{"formula": "wurtzite GaN", "case": "In-vacancy pair (In_Ga–V_Ga), charge -2, spin 1/2, about Cs symmetry, nucleus: Ga with 4 N at 1.90 to 1.97 Å, 1.9 Å from the atom with the most spin, mean of 2 alike", "xc": "r2SCAN on HSE06 geometries", "quadrupole coupling eQVzz/h of ⁶⁹Ga [MHz]": 16.5, "net spin on the atom (in its Voronoi cell) [electrons]": -0.006}
{"formula": "monoclinic Ga₂O₃", "case": "C-Mg pair (C_O–Mg_Ga), charge +2, spin 1/2, on the O site with 3 Ga at a mean 1.91 Å and the Ga site with 6 O at a mean 2.00 Å, about C1 symmetry, nucleus: Ga with 4 O at 1.79 to 1.94 Å, 2.67 Å from the atom with the most spin", "xc": "HSE06", "quadrupole coupling eQVzz/h of ⁶⁹Ga [MHz]": 38.3, "field-gradient asymmetry η": 0.59, "net spin on the atom (in its Voronoi cell) [electrons]": 0.008, "net s spin on the atom (in its PAW sphere) [electrons]": 0.004, "net p spin on the atom (in its PAW sphere) [electrons]": 0.006, "net d spin on the atom (in its PAW sphere) [electrons]": 0.001}